First-principles data

formula, symmetry, method, theoretical electronic band gap [eV]
Li3V(PO4)2, "C2/m, No. 12", r2SCAN+U, 1.72
NaZn2InTe4, "I-42m, No. 121", HSE06+D3, 2.07
CsYP4O12, "C2/c, No. 15", HSE06, 7.60
ZnAl2GeN4, Pmn21, HSE06, 4.47